Computed values

With DFT-LDA, we obtain for Sb substituting for Te (site 2 of 4) in Cd5Hg3Se2Te6 (Pmm2) (1 in 12) (remark: doubtful) a net spin moment of the cell of 0.111 μB and a largest spin moment on one atom of 0.033 μB.
Calculations on a beryllium substitutional on lead in α-lead(IV) oxide (Pbcn) (1 out of 8) with r²SCAN (remark: doubtful: the cell isn't fully relaxed) yield a net spin moment of the cell of 0.000 μB and a largest spin moment on one atom of 0.812 μB.
Calculations on a neutral oxygen vacancy defect in Sr₂OPo (P4/nmm) (calculated in a cell of 32 atoms) with LAK (remark: doubtful) yield a net spin moment of the cell of 0.217 μB and a largest spin moment on one atom of 0.008 μB.
With r²SCAN, we obtain for a neutral H interstitial in zinc-blende BePo (F-43m) (32-atom cell) a net spin moment of the cell of 1 μB.
With r²SCAN, we obtain for Zr₆Si₂O₁₅F (P1) (near configuration) (remark: doubtful) a net spin moment of the cell of 2 μB.
Calculations on a calcium substitutional on zirconium in polar orthorhombic zirconium dioxide (x_Ca = 12.5%) with GGA-PBEsol yield a net spin moment of the cell of 2 μB and a largest spin moment on one atom of 0.368 μB.
Calculations on a neutral gold vacancy defect in francium gold bromide Fr₄AuBr₃ (Cmmm) (calculated in a cell of 32 atoms) with r²SCAN yield a net spin moment of the cell of 1 μB and a largest spin moment on one atom of 0.023 μB.
Calculations on a neutral strontium vacancy defect (10-fold site) in strontium chromium oxide Sr₃Cr₂O₈ (C2) (calculated in a cell of 26 atoms) with HSE12s yield a net spin moment of the cell of 2 μB and a largest spin moment on one atom of 1.020 μB.
Calculations on Mn substituting for Pd in L12 Pd3Sn (Pm-3m) (1 in 24) with r2SCAN+rVV10 (remark: doubtful: the moment doesn't fit the electron count, so bands are partly filled on this k-mesh) yield a net spin moment of the cell of 4.111 μB and a largest spin moment on one atom of 4.218 μB.
Calculations on an oxygen substitutional on fluorine in rhodium trifluoride (Fd3̄m) (x_O = 8.33%) with r²SCAN yield a net spin moment of the cell of 1 μB and a largest spin moment on one atom of 0.439 μB.
Calculations on Al substituting for Te in TeO3 (R-3c) (1 in 8) with r2SCAN+D3(BJ) yield a net spin moment of the cell of 3 μB and a largest spin moment on one atom of 0.417 μB.
With AM05, we obtain for a nitrogen substitutional on oxygen (1-fold site) in SrCaS₂O₈ (P3̄m1) (1 out of 24) a net spin moment of the cell of 1 μB and a largest spin moment on one atom of 0.492 μB.